Formula  System  Method  Bader charge of the Ni atom [e]  Total Bader charge of the ligands [e]  Outward displacement of the Ni atom [Å]  Length of the Ni atom's shortest bond to the surface [Å]  Number of the Ni atom's remaining bonds to the surface
NiCl2(10-14) with one added NiCl2 unit  added Ni atom (originally bonded to 4 Cl) carrying 2 THF, 1.44 nm² cell  r2SCAN+rVV10  1.19  0.15  1.01  2.24  3